{"compound": "4H-SiC", "space_group": "P63mc", "system": "As on Si's site next to a vacancy of C, 4H polytype, charge 0, spin 1/2, on the hexagonal site of Si and the quasi-cubic site of C, about Cs symmetry, nucleus: As with 3 C at 1.97 to 2.01 Å, part of the defect, 3.07 Å from the atom with the most spin", "method": "DD-PBE0 on HSE06 geometries", "⁷⁵As nuclear quadrupole coupling constant [MHz]": -167, "N↑ − N↓ in the atom's Voronoi cell [electrons]": 0.037}
{"compound": "rearranged form of amorphous SiO2 with F", "system": "one impact of a neutral 25 eV H atom, incident along the normal, aimed at a point 0.1 Å from the highest Si atom, on a line that passes 0.89 Å from F 0.8 Å above the top and 0.10 Å from Si 0.4 Å below the top, slab at 0 K, depths below the host's highest atom, negative above it", "method": "r2SCAN molecular dynamics", "remark": "one trajectory, not a mean; a learned potential made the glass", "distance between the projectile and the closest atom at time 5.6 fs [Å]": 0.78, "distance between the projectile and the closest atom at time 6.4 fs [Å]": 1.06, "distance between the projectile and the closest atom at time 7.4 fs [Å]": 1.64, "distance between the projectile and the closest atom at time 8.4 fs [Å]": 2.03, "distance between the projectile and the closest atom at time 9.3 fs [Å]": 2.52, "distance between the projectile and the closest atom at time 10.3 fs [Å]": 3.06}
{"compound": "CoAl", "space_group": "Pm-3m, no. 221", "system": "freestanding 1.2-nm-thick (110)-oriented thin film, 6 atomic layers, with 8.9 F atoms/nm² adsorbed in an ordered layer on the top face, 300 K, current along [1-10]", "method": "DFT-PBEsol", "remark": "not checked against measurements", "Sharvin conductance per unit width [G₀/nm]": 5.36, "ballistic conductance per unit cross-sectional area [×10¹⁵ S/m²]": 0.347, "Sharvin conductance per unit area relative to the bulk value": 0.795, "(σ/τ)/(σ/τ)_bulk at equal constant τ": 0.468, "ballistic conductance relative to the clean film along the same crystal direction": 0.820}
{"compound": "an O vacancy with added 2 H near the interface of amorphous HfO2 on amorphous InGa3Zn2O8", "system": "1.4 Å into the amorphous InGa3Zn2O8 from interface 1", "method": "TASK", "remark": "one site in one model; shallow levels aren't counted; the passivant doesn't stay bonded at the defect; includes a wider rearrangement of the stack", "equilibrium charge state for E_F = E_VBM of a-InGa3Zn2O8 [e]": 4, "equilibrium charge state at E_F = E_C in a-InGa3Zn2O8 [e]": 2}
{"compound": "A15 Mo3Si", "space_group": "Pm-3n, no. 223", "method": "DFT-r2SCAN", "remark": "not checked against measurements", "electron-phonon coupling parameter": 0.434, "electron–phonon transport coupling parameter": 0.416, "logarithmically averaged phonon energy ħω_log [meV]": 25.1}
{"compound": "wurtzite GaN alloyed with Ca and Hf at 12.5% and 12.5% of the cation sites, respectively", "system": "stress-free, one quasi-random Ga36Ca6Hf6N48 cell, single domain", "method": "DFT-r2SCAN", "remark": "the same calculation in r2SCAN+rVV10 missed its lab check", "piezoelectric coefficient d33 [pm/V]": 7.9, "piezoelectric coefficient d31 [pm/V]": -3.3, "piezoelectric coefficient d15 [pm/V]": -3.3, "d33,f with in-plane substrate clamping, along c [pm/V]": 5.11}
{"compound": "CoHF⁻ formation by electron attachment to gas-phase CoHF2 with loss of a neutral fluorine atom", "method": "PBE0-D3(BJ)//ωB97X-D3(BJ)", "remark": "not checked against measurements", "thermodynamic threshold (T = 0 K) [eV]": 2.03}
{"compound": "oxygen-deficient antipolar Pbca Hf0.5Zr0.5O2 with cation fractions of 6.25% Al and 6.25% Ga compensated by vacancies at 3.12% of the oxygen positions", "system": "stress-free, one quasi-random Hf14Zr14Al2Ga2O62 cell", "method": "HSE06 on r2SCAN+rVV10 geometries", "remark": "not checked against measurements; the polar phase is strongly distorted", "relative energy (polar Pca2_1 phase = 0) [meV per formula unit]": 28.6}